DFT results

formula  space group  system  method  remark  surface energy γ [J/m^2]
LuWO4  P2/c  (11-1) surface  r2SCAN+U+rVV10  -  1.14
orthorhombic Ca5Pb2O8 (101) surface  Immm  -  DFT-r2SCAN  -  0.91
cubic Ni9Cu3Zn4N4 (100) surface  Pm-3m  no spin  DFT-r2SCAN  -  1.35
cubic Mg2Pd6B (111) surface  Fm-3m  -  DFT-r2SCAN  -  1.48
Zn15SnS16  I-43m  (321) surface  DFT-r2SCAN  perhaps lowered by a distortion  0.54
triclinic (NH4)6Tl3Mg8RuF27 (010) surface  P1  -  DFT-r2SCAN  -  0.73
tetragonal TiPt2Cd (112) surface  I4/mmm  -  DFT-r2SCAN  -  1.37
tetragonal Bi2Sn2O7 (100) surface  P41212  -  DFT-r2SCAN  -  0.99
hexagonal Ca2PtCuAs2 (10-12) surface  P-6m2  -  DFT-r2SCAN  -  0.87
hexagonal Li3Sr4CuAs4 (20-21) surface  P63/mmc  -  r2SCAN+rVV10  -  0.87
chalcopyrite MgSiN2 (102) surface  -  -  DFT-r2SCAN  -  2.38
RaPdSi  P213  (210) surface  DFT-PBEsol  -  0.89
hexagonal RbSnP (10-10) surface  P63mc  -  DFT-r2SCAN  -  0.44
tetragonal TiPt5Si (001) surface  P4/mmm  -  DFT (LDA)  -  2.10
monoclinic LuZrCo2Si2 (101) surface  P21/m  -  DFT-r2SCAN  -  1.67
rhombohedral EuCd7Zn8Te8Se8 (01-15) surface  R3m  -  r2SCAN+rVV10  -  0.53
orthorhombic Nb6I13F (111) surface  Cmc21  -  r2SCAN+rVV10  -  0.17
Sn2TeSe  R3m  (11-20) surface  r2SCAN+rVV10  -  0.41
B20 RhSn (100) surface  -  -  DFT-r2SCAN  -  1.09
orthorhombic HfNiAl (100) surface  Imma  no spin  DFT-r2SCAN  -  2.16
orthorhombic Ti2VO5 (023) surface  Cmcm  -  DFT-r2SCAN  -  0.95
orthorhombic Ba2CuS3 (110) surface  Immm  -  r2SCAN+rVV10  -  0.59
Bi2MgTe4  Fd-3m  (110) surface  r2SCAN+rVV10  -  0.43
CuMgSi3N5  Cc  (310) surface  r2SCAN+rVV10  may be polar  2.11
La5Ge3  P63/mcm  (0001) surface  r2SCAN+rVV10  -  0.93
rhombohedral (CS2)(S12)  R-3m  (11-23) slab  r2SCAN+rVV10  -  0.14
cubic VMo (111) surface  Pm-3m  -  DFT-PBEsol  -  3.35
orthorhombic Ba2MgSe3 (111) surface  Pnma  -  r2SCAN+rVV10  -  0.69
tetragonal Sr3Ru4O12 (001) surface  I4/mmm  -  DFT-r2SCAN  -  1.14
orthorhombic Gd4Au2O9 (110) surface  Pbcn  -  DFT-r2SCAN  -  1.23
orthorhombic RbCuThSeS2 (010) surface  Cmcm  -  DFT-r2SCAN  -  0.29
trigonal GeSi4H2 (0001) surface  P3m1  -  r2SCAN+D4  -  0.07